{"compound": "Au self-diffusion along the Σ7 (321)[-111] symmetric tilt grain boundary in fcc Au", "method": "DFT-r2SCAN", "remark": "this method missed its lab check; may depend on the cell's width", "migration barrier of the Au self-interstitial (along [1-45]) [eV]": 0.38}